{"compound": "(H3O)CoCl3", "space_group": "P6_3", "method": "DFT (r2SCAN)", "net spin moment [μB per atom]": 0.00}
{"compound": "CsPdAgAs2", "space_group": "P2_1/m", "method": "DFT (r2SCAN)", "volume per atom [Å³ per atom]": 31.2}
{"compound": "TlCrCl3", "space_group": "C2/c", "method": "r2SCAN+U+rVV10", "maximum atomic magnetic moment μ_max [Bohr magnetons]": 3.40, "saturation magnetic polarisation Js [T]": 0.00, "magnetic energy difference ΔE = E_other − EFM (lowest-energy other order) [meV per magnetic atom]": -38}
{"compound": "Ni2MnF6", "space_group": "P4_2/mnm", "method": "PBE+U", "volume per atom [Å³ per atom]": 12.5}